DFT results

Compound & Space group & Case & Functional & Result & experimental value \\
\hline
CaMn7O12 & Im-3 & - & PBE & density 5.09 g/cm³; energy above competing phases 18 meV/atom; cohesive energy 5.14 eV/atom; states at Fermi level 0.29 per eV per atom & - \\
gamma-trititanium pentaoxide & - & - & PBE & density 4.30 g/cm³; energy above competing phases 16 meV/atom; cohesive energy 6.87 eV/atom; states at Fermi level 0.62 per eV per atom & density = 4.35 g/cm³ (γ, monoclinic, X-ray density); Ti3O5 (monoclinic, C2/m): cohesive energy = 6.5978 eV per atom (0 K) \\
Ag(BF4)F & P4/n, #85 & - & r²SCAN & density 4.01 g/cm³; energy above competing phases -43 meV/atom; cohesive energy 4.25 eV/atom & - \\
MgZrRu2 & Fm-3m, #225 & - & PBE & density 8.10 g/cm³; energy above competing phases 93 meV/atom; cohesive energy 5.59 eV/atom; states at Fermi level 0.99 per eV per atom & - \\
SbSeOF7 & P-1, #2 & - & r2SCAN+D4 & density 3.35 g/cm³; energy above competing phases 88 meV/atom & - \\
MoP3 & P21/m, #11 & NM calculation & r²SCAN & density 4.75 g/cm³; cohesive energy 4.26 eV/atom; states at Fermi level 0.34 per eV per atom & - \\
Os6ZnB3 & P-6m2, #187 & - & PBE & density 17.13 g/cm³; cohesive energy 7.13 eV/atom; states at Fermi level 0.33 per eV per atom & - \\
KMgAl2P3 & Ama2 & - & r²SCAN & density 2.13 g/cm³; cohesive energy 3.54 eV/atom & - \\
LiCo2P & Fm-3m, #225 & - & PBE & density 6.68 g/cm³; energy above competing phases 81 meV/atom; cohesive energy 4.25 eV/atom; states at Fermi level 0.47 per eV per atom & - \\
mercury(II) iodide & R-3m, #166 & - & r2SCAN+D4 & density 4.95 g/cm³; energy above competing phases 152 meV/atom & HgI2 (α, tetragonal, P42/nmc): density = 6.4 g/cm³ \\
silver(I) phosphate & Pmn21, #31 & - & r²SCAN & density 6.17 g/cm³; energy above competing phases 15 meV/atom & Ag3PO4 (cubic, P-43n): density = 6.37 g/cm³ (298 K) \\
Cu2ZnI4 & I-4, #82 & - & r2SCAN+rVV10 & density 5.50 g/cm³; energy above competing phases 12 meV/atom; cohesive energy 2.64 eV/atom & - \\
SrMnCu2As2 & P4/nmm, #129 & - & r²SCAN & density 6.06 g/cm³; cohesive energy 3.59 eV/atom; states at Fermi level 0.01 per eV per atom & - \\
Cr3TiO6 & P1, #1 & - & r2SCAN+U & density 4.99 g/cm³; energy above competing phases 19 meV/atom & - \\
Os2HfSn & Fm-3m, #225 & - & r²SCAN & density 16.86 g/cm³; energy above competing phases 65 meV/atom; cohesive energy 6.77 eV/atom & - \\
K9Pb & P-1, #2 & - & r²SCAN & density 1.35 g/cm³; energy above competing phases 19 meV/atom; cohesive energy 1.10 eV/atom; states at Fermi level 0.68 per eV per atom & - \\
Rb4OBr2 & I4/mmm, #139 & - & r2SCAN+rVV10 & density 3.47 g/cm³; energy above competing phases 17 meV/atom; cohesive energy 2.92 eV/atom & - \\
Sc2IrAg & Fm-3m, #225 & - & PBE & density 8.86 g/cm³; energy above competing phases 1 meV/atom; cohesive energy 5.19 eV/atom; states at Fermi level 0.59 per eV per atom & - \\
MnNiGa2 & I4/mmm, #139 & - & r²SCAN & density 8.04 g/cm³; energy above competing phases 105 meV/atom; cohesive energy 3.63 eV/atom; states at Fermi level 0.53 per eV per atom & - \\
Li2NiFeO4 & P-1, #2 & - & r²SCAN & density 4.59 g/cm³; cohesive energy 4.69 eV/atom & - \\
CuMnP2S6 & C2, #5 & - & r2SCAN+rVV10 & density 3.14 g/cm³; energy above competing phases 26 meV/atom; cohesive energy 3.78 eV/atom & - \\
LiCa2Pt2 & Immm, #71 & - & r²SCAN & density 7.64 g/cm³; cohesive energy 4.31 eV/atom; states at Fermi level 0.31 per eV per atom & - \\
RbSbO3 & R-3, #148 & - & r²SCAN & density 5.10 g/cm³; energy above competing phases -57 meV/atom; cohesive energy 4.10 eV/atom & - \\
Ca2ThMoO6 & P21, #4 & - & r2SCAN+U & density 6.16 g/cm³; energy above competing phases 86 meV/atom & - \\